Simulation summary

Crystal	Space group	Case	Method	Remark	Result
orthorhombic copper germanium sulphide (Cu$_2$GeS$_3$)	Imm2, orthorhombic	Mn substitutional on Ge, 1 in 5	DFT (r2SCAN)	-	density of states within about 0.4 eV of the Fermi energy 0.275 states/eV per atom; spin polarisation of the electronic states near the Fermi level 28.24 %; net magnetic moment of the simulation cell (spin only) 3.715 μ_B; largest local magnetic moment (spin contribution) 3.999 μ_B
(010) orthorhombic intermetallic AuAg$_4$Al surface	Cmmm, orthorhombic	18.8 Å film	hybrid DFT (HSE06)	-	theoretical electronic band gap 0.00 eV
SrHN	I4mm	(110) surface, 13.2 Å film	DFT (PBEsol)	-	theoretical electronic band gap 1.10 eV
monoclinic copper antimonide (Cu$_{11}$Sb$_3$)	Pm, monoclinic	Pd substitutional on Cu (site 6 of 6), 1 in 22	r²SCAN+rVV10	doubtful: it includes the strain energy of another functional's geometry	energy of substitution -0.70 eV
(10-10) hexagonal intermetallic MgNi surface	P6$_3$/mmc, hexagonal	4.3 Å film	DFT-LDA	-	workfunction 3.45 eV
Mg5Pd4Ni	P4/mmm	Co substituting for Pd (next to 8 Mg, 1 Ni and 5 Pd), 1 in 16	DFT (PBEsol)	doubtful: it relaxed to a cell whose proportions differ from the given one's by over 8%	energy of substitution 2.01 eV
rhombohedral strontium scandium iron oxide (SrSc$_2$FeO$_6$)	R-3, rhombohedral	neutral Sc vacancy, 30-atom cell	DFT (PBEsol)	-	density of states within about 0.4 eV of the Fermi energy 0.169 states/eV per atom; spin polarisation of the electronic states near the Fermi level -25.03 %; net magnetic moment of the simulation cell (spin only) 8.999 μ_B; largest local magnetic moment (spin contribution) 2.164 μ_B
monoclinic BiSb$_2$GaSe$_6$	Cm, monoclinic	-	BEEF-vdW	-	harmonic average of the effective mass of holes over crystal directions 0.439 m0
BaPdCuGa2	P4/nmm	-	PET-OMat-S (machine-learned potential)	-	Voigt–Reuss–Hill shear modulus 14.40 GPa; aggregate Young's modulus Y (VRH) 39.10 GPa; C$_{11}$ 77.01 GPa; C$_{12}$ 29.92 GPa; C$_{13}$ 41.21 GPa; C$_{33}$ 46.00 GPa
rhombohedral intermetallic FeGa	R-3m, rhombohedral	Bi substitutional on Fe (site 1 of 3), 1 in 13	DFT (PBEsol)	-	density of states within about 0.4 eV of the Fermi energy 0.713 states/eV per atom; spin polarisation of the electronic states near the Fermi level -47.03 %; net magnetic moment of the simulation cell (spin only) 23.21 μ_B; largest local magnetic moment (spin contribution) 2.054 μ_B
bilayer manganite Sr$_2$LaMn$_2$O$_7$	-	neutral O vacancy (site 1 of 3), 48-atom cell	hybrid DFT (HSE06)	-	density of states within about 0.4 eV of the Fermi energy 0.039 states/eV per atom; spin polarisation of the electronic states near the Fermi level 100 %; net magnetic moment of the simulation cell (spin only) 30 μ_B; largest local magnetic moment (spin contribution) 3.424 μ_B
tetragonal scandium ruthenium silver carbide (Sc$_2$RuAgC)	P4/mmm, tetragonal	Si substitutional on C, 1 in 6	r²SCAN+rVV10	-	energy of substitution 3.08 eV
(110) tetragonal intermetallic HfPd$_5$In$_4$ surface	P4/mmm, tetragonal	4.7 Å film	hybrid DFT (HSE06)	-	theoretical electronic band gap 0.00 eV
reidite (zirconium orthosilicate)	I4$_1$/a, tetragonal	Cu substitutional on Zr, 1 in 8	TM	-	net magnetic moment of the simulation cell (spin only) 2.999 μ_B; largest local magnetic moment (spin contribution) 0.914 μ_B
zircon-type LuVO4	I41/amd	Na substituting for V, 1 in 6	DFT (r2SCAN)	-	net magnetic moment of the simulation cell (spin only) 4 μ_B; largest local magnetic moment (spin contribution) 0.779 μ_B
cubic intermetallic PdIn	Pm-3m, cubic	Nb substitutional on In, 1 in 16	DFT (r2SCAN)	-	lattice parameter a 3.267 Å; avg. dopant–NN distance (8 neighbors) 2.765 Å; change in cell volume per atom -0.069 %